Simulation summary

PET-OMAD-S (machine-learned potential) gives Au3 Zn1 (Pm-3m) an isotropic shear modulus μ (Hill approximation) of 23.44 GPa, a Hill-averaged Young's modulus of 66.86 GPa, an elastic constant C11 of 175.0 GPa, an elastic constant C12 of 139.2 GPa, an elastic constant C44 of 28.07 GPa and a ν (Hill average) of 0.426.
PET-OMat-S (machine-learned potential) predicts that C1 Ga1 Ta2 (R3m) has an isotropic shear modulus μ (Hill approximation) of 106.8 GPa, a Hill-averaged Young's modulus of 270.1 GPa, an elastic constant C11 of 329.3 GPa, an elastic constant C12 of 113.6 GPa, an elastic constant C13 of 134.6 GPa and an elastic constant C33 of 294.2 GPa.
SevenNet-0+D3(BJ) (machine-learned potential) gives ordered Hf₀.₇₅Ti₀.₂₅Se₂ (P1) an isotropic shear modulus μ (Hill approximation) of 26.02 GPa, a Hill-averaged Young's modulus of 68.34 GPa, a highest zone-center phonon frequency of the computed cell of 224.6 cm⁻¹, a mixing enthalpy with respect to P21/c HfSe₂ and P21/c TiSe₂ of 5.510 meV/atom, a ν (Hill average) of 0.313 and an aggregate compressional wave velocity VP of 3.505 km s⁻¹.
r2SCAN predicts that Ba2 Ge1 (Fm-3m) has an isotropic shear modulus μ (Hill approximation) of 11.32 GPa, a Hill-averaged Young's modulus of 28.87 GPa, an elastic constant C11 of 48.36 GPa, an elastic constant C12 of 7.94 GPa, an elastic constant C44 of 7.52 GPa and a highest zone-center phonon frequency of the computed cell of 128.1 cm⁻¹.
PBEsol gives Ag1 La1 Pt2 Zn2 (Cccm) an isotropic shear modulus μ (Hill approximation) of 59.38 GPa, a Hill-averaged Young's modulus of 155.4 GPa, a ν (Hill average) of 0.309, an aggregate compressional wave velocity VP of 4.269 km s⁻¹, a polycrystalline shear wave velocity of 2.246 km s⁻¹ and a Debye characteristic temperature from elastic data of 285.0 K.
PET-OMat-S (machine-learned potential) gives Mo1 Si8 Ta1 W2 (Pmmm) an isotropic shear modulus μ (Hill approximation) of 153.0 GPa, a Hill-averaged Young's modulus of 366.2 GPa, a ν (Hill average) of 0.197, an aggregate compressional wave velocity VP of 6.845 km s⁻¹, a polycrystalline shear wave velocity of 4.206 km s⁻¹ and a Debye characteristic temperature from elastic data of 574.6 K.
PET-OMat-S (machine-learned potential) gives Ba2 Br3 Cl1 H2 (Pm) an isotropic shear modulus μ (Hill approximation) of 8.51 GPa, a Hill-averaged Young's modulus of 22.91 GPa, a highest zone-center phonon frequency of the computed cell of 4250 cm⁻¹, a mixing enthalpy with respect to P2/m BaHBr₂ and P2/m BaHCl₂ of 6.195 meV/atom, a ν (Hill average) of 0.347 and an aggregate compressional wave velocity VP of 3.030 km s⁻¹.
Stillinger-Weber (force field) predicts that ordered ZnSe₀.₁₂₅Te₀.₈₇₅ (P3m1) has an isotropic shear modulus μ (Hill approximation) of 22.29 GPa, a Hill-averaged Young's modulus of 59.08 GPa, an elastic constant C11 of 86.47 GPa, an elastic constant C12 of 42.72 GPa, an elastic constant C13 of 39.34 GPa and an elastic constant C33 of 91.59 GPa.
PET-MAD-S 1.6 (machine-learned potential) gives B2 C2 Sr1 (I4/mcm) an isotropic shear modulus μ (Hill approximation) of 91.78 GPa, a Hill-averaged Young's modulus of 224.1 GPa, an elastic constant C11 of 376.0 GPa, an elastic constant C12 of 175.9 GPa, an elastic constant C13 of 23.88 GPa and an elastic constant C33 of 167.9 GPa.
PET-MAD-S 1.6+D3(BJ) (machine-learned potential) predicts that Al1 Cd1 Ga1 S1 Te3 (P1) has an isotropic shear modulus μ (Hill approximation) of 19.04 GPa, a Hill-averaged Young's modulus of 48.26 GPa, a highest zone-center phonon frequency of the computed cell of 407.2 cm⁻¹, a ν (Hill average) of 0.267, an aggregate compressional wave velocity VP of 3.463 km s⁻¹ and a polycrystalline shear wave velocity of 1.952 km s⁻¹.
PBEsol predicts that Cl6 Cs1 Hf1 Rb1 (F-43m) has an isotropic shear modulus μ (Hill approximation) of 6.28 GPa, a Hill-averaged Young's modulus of 15.95 GPa, a highest zone-center phonon frequency of the computed cell of 325.3 cm⁻¹, a mixing enthalpy with respect to R-3 Rb₂HfCl₆ and R-3 Cs₂HfCl₆ of 1.517 meV/atom, a ν (Hill average) of 0.271 and an aggregate compressional wave velocity VP of 2.299 km s⁻¹.
PET-OMat-S (machine-learned potential) gives Ag1 Cu2 Pd3 (P-3m1) an isotropic shear modulus μ (Hill approximation) of 50.89 GPa, a Hill-averaged Young's modulus of 136.1 GPa, an elastic constant C11 of 220.2 GPa, an elastic constant C12 of 100.8 GPa, an elastic constant C13 of 93.44 GPa and an elastic constant C33 of 238.4 GPa.
PET-OMat-S (machine-learned potential) predicts that Al1 Cu1 Mo5 Ru1 (Pmm2) has an isotropic shear modulus μ (Hill approximation) of 77.75 GPa, a Hill-averaged Young's modulus of 207.7 GPa, a ν (Hill average) of 0.336, an aggregate compressional wave velocity VP of 5.782 km s⁻¹, a polycrystalline shear wave velocity of 2.875 km s⁻¹ and a Debye characteristic temperature from elastic data of 391.1 K.
PET-OMat-S (machine-learned potential) gives MgTiPtPd (F-43m) an isotropic shear modulus μ (Hill approximation) of 33.48 GPa, a Hill-averaged Young's modulus of 92.93 GPa, an elastic constant C11 of 152.8 GPa, an elastic constant C12 of 131.0 GPa, an elastic constant C44 of 67.62 GPa and a ν (Hill average) of 0.388.
PET-OMat-S (machine-learned potential) predicts that CdCuSb2 (Amm2) has an isotropic shear modulus μ (Hill approximation) of 13.20 GPa, a Hill-averaged Young's modulus of 35.75 GPa, a ν (Hill average) of 0.354, an aggregate compressional wave velocity VP of 2.958 km s⁻¹, a polycrystalline shear wave velocity of 1.405 km s⁻¹ and a Debye characteristic temperature from elastic data of 158.8 K.
PET-OMat-S (machine-learned potential) gives Hf3Zn2In (P4/mmm) an isotropic shear modulus μ (Hill approximation) of 41.79 GPa, a Hill-averaged Young's modulus of 110.3 GPa, an elastic constant C11 of 138.9 GPa, an elastic constant C12 of 87.35 GPa, an elastic constant C13 of 83.48 GPa and an elastic constant C33 of 132.5 GPa.